We ran DFT-r2SCAN on Lu_Sc in tetragonal PdPtSc2 (P4/mmm) (1 out of 16) and found that its a is 4.640 Å, its lattice parameter c is 3.324 Å, its average distance from the dopant site to its 8 nearest neighbors is 2.905 Å and its relative variation of the volume per atom is 0.752 %.
When Li_Mg in tetragonal Pd3La2MgAs4 (P-4m2) (1 out of 4) is calculated with DFT-r2SCAN, the a is 4.432 Å, the lattice parameter c is 10.29 Å, the average distance from the dopant site to its 4 nearest neighbors is 2.622 Å and the relative variation of the volume per atom is -0.713 %.
When Pt substituting for Ni (next to 2 In, 6 Ni and 3 Sb) in Ni6In2SnSb (P-6m2) (1 in 24) is calculated with DFT-r2SCAN, the a is 4.178 Å, the lattice parameter c is 10.34 Å, the average distance from the dopant site to its 11 nearest neighbors is 2.688 Å and the relative variation of the volume per atom is 1.675 %.
When trigonal Zn4HgMgS6 (P3m1) is calculated with DFT-r2SCAN, the a is 3.892 Å and the lattice parameter c is 19.28 Å.
We ran DFT-PBEsol on orthorhombic In6AsSb5 (Amm2) and found that its a is 17.17 Å, its b lattice parameter is 5.957 Å, its lattice parameter c is 6.185 Å, its crystallographic density D_x is 7.206 g/cm^3, its mean NN distance is 2.918 Å and its minimum distance between any two atoms is 2.797 Å.
When As substituting for S (site 3 of 3) in TiPtS3Te (P3m1) (16.7% As) is calculated with r2SCAN+D3(BJ), the a is 3.566 Å, the lattice parameter c is 11.42 Å, the average distance from the dopant site to its 3 nearest neighbors is 2.451 Å and the relative variation of the volume per atom is -0.028 %.
When Bi_Mg in tetragonal InAgMg2S4 (I-42m) (1 out of 10) is calculated with DFT-r2SCAN, the a is 5.810 Å, the lattice parameter c is 11.45 Å, the average distance from the dopant site to its 4 nearest neighbors is 2.775 Å and the relative variation of the volume per atom is 2.341 %.
We ran DFT-r2SCAN on Ga substituting for B in BaIr2BP (I4mm) (1 in 5) and found that its a is 3.978 Å, its lattice parameter c is 12.11 Å, its average distance from the dopant site to its 4 nearest neighbors is 2.493 Å and its relative variation of the volume per atom is 2.377 %.
We ran DFT-PBEsol on tetragonal Al3NiCoRh (P4mm) and found that its a is 2.909 Å, its lattice parameter c is 8.569 Å, its crystallographic density D_x is 6.904 g/cm^3, its mean NN distance is 2.486 Å and its minimum distance between any two atoms is 2.466 Å.
We ran DFT-r2SCAN on monoclinic ordered PbS0.25Te0.75 (C2/m) and found that its a is 14.99 Å, its b lattice parameter is 4.523 Å, its lattice parameter c is 7.816 Å, its crystallographic density D_x is 7.910 g/cm^3, its mean NN distance is 3.125 Å and its cell angle beta (conventional cell) is 99.92 degrees.
We ran DFT-r2SCAN on Zn_Si (9-fold site) in orthorhombic pentatantalum trisilicide (Ta5Si3) (Fmmm) (1 out of 12) and found that its a is 9.233 Å, its b lattice parameter is 9.234 Å, its lattice parameter c is 11.89 Å, its average distance from the dopant site to its 9 nearest neighbors is 2.598 Å and its relative variation of the volume per atom is 0.298 %.
When In substituting for Hg in FrLiHgS2 (I-4m2) (11.1% In) is calculated with DFT-r2SCAN, the a is 4.323 Å, the lattice parameter c is 14.49 Å, the average distance from the dopant site to its 4 nearest neighbors is 2.479 Å and the relative variation of the volume per atom is 1.249 %.
When cubic AlAgBaH6 (F-43m) is calculated with DFT-PBEsol, the a is 7.666 Å, the crystallographic density D_x is 4.102 g/cm^3, the mean NN distance is 1.929 Å and the minimum distance between any two atoms is 1.803 Å.
When Li_Mg (4-fold site) in hexagonal Ag4YMg6 (P-6m2) (1 out of 18) is calculated with DFT-r2SCAN, the a is 8.494 Å, the lattice parameter c is 3.704 Å, the average distance from the dopant site to its 4 nearest neighbors is 2.687 Å and the relative variation of the volume per atom is -0.728 %.
When Sr_In in cubic indium digermanate (In2Ge2O7) (Fd-3m) (1 out of 8) is calculated with DFT-r2SCAN, the a is 9.799 Å, the average distance from the dopant site to its 2 nearest neighbors is 2.362 Å and the relative variation of the volume per atom is 1.884 %.
When Te_I in tetragonal CaCs2Cl2I2 (I4/mmm) (1 out of 10) is calculated with DFT-r2SCAN, the a is 5.488 Å, the average nearest-neighbor distance at the doped site is 3.178 Å and the relative variation of the volume per atom is 0.166 %.